1. SnSiO4 in I-4, +3% biaxial strain in the (001) plane: DD-r2SCANH theoretical energy gap 7.8 eV